Q: What does optB88-vdW//rev-vdW-DF2 give for the reaction Me-amd* → CH3CNCH3* + CH3N* on Al/Cu-terminated θ-CuAl2(101) (Me-amd: N,N'-dimethylacetamidinate) (remark: the same calculation in rev-vdW-DF2 missed its lab check)?
A: The activation barrier from the adsorbed reactant is 1.05 eV.

Task: estimate the r²SCAN result for Mg substituting for Rh at the Σ3 (111)[1-10] symmetric tilt grain boundary in CsCl-type RhAl (one solute atom per 0.61 nm²) (remark: not checked against measurements; the solute relaxes over 1 Å off that site).
Answer: segregation energy from a substitutional site in bulk RhAl (negative if bound) (most stable site) -1.44 eV